Computed values

orthorhombic Na4B5C5 (Ima2, #46); r2SCAN meta-GGA; density: 2.39 g/cm^3; energy relative to the most stable decomposition products: 50 meV per atom; energy of cohesion: 5.34 eV per atom; Fermi-level density of states: 0.18 per eV per atom
tetragonal rubidium niobate (P4mm, #99); r2SCAN meta-GGA; highest piezoelectric coupling k² for thickness-longitudinal vibration: 15.8 %; maximum longitudinal piezoelectric strain coefficient: 33.5 pC/N; piezoelectric coefficient e33 along the direction of its maximum: 1.18 C/m2; maximum effective transverse piezoelectric coefficient e31,f: 1.08 C/m2; g33,max: 436.7 mV m/N; maximum piezoelectric energy-harvesting FOM (e31,f)²/(ε_0ε_r): 12.2 GPa
monoclinic MoTi2C2 (C2/m, #12), (101) face; r2SCAN meta-GGA; work function Φ: 4.22 eV
hexagonal Ag2Zr (P6/mmm, #191), (11-20) face; r2SCAN meta-GGA; work function Φ: 4.17 eV